{"compound": "Sn2S3", "space_group": "P21/m", "experiment": "Sn2S3 (Pnma): band gap 1.1 eV (single crystal, 300 K, indirect, XPS and IPES)", "method": "HSE", "computed band gap [eV]": 0.95}